First-principles data

Formula & Symmetry & Functional & Result \\
\hline
WPd2Au intermetallic & R-3m & DFT (r2SCAN) & imaginary dielectric function ε_2 (interband only) at 3 eV 16; imaginary dielectric function ε_2 (interband only) at 5 eV 7.7 \\
orthorhombic BaCu2S2 & - & r2SCAN shifted to the HSE06 gap & refractive index in the long-wavelength limit 2.69; ε_∞ 7.24; optical constant n at 589 nm 3.02; birefringence Δn at long wavelengths 0.175; birefringence Δn at 589 nm 0.242; direct absorption onset at α = 1 μm⁻¹ 2.19 eV \\
cerium uranium selenide Ce2USe5 & Pnma & r2SCAN+rVV10 & calculated smallest direct band-gap energy E_g,dir 0.21 eV \\
yttrium niobium selenide YNb3Se6 & P6_3/mcm & DFT (r2SCAN) & energy separation ΔE to the next valence band 0.08 eV \\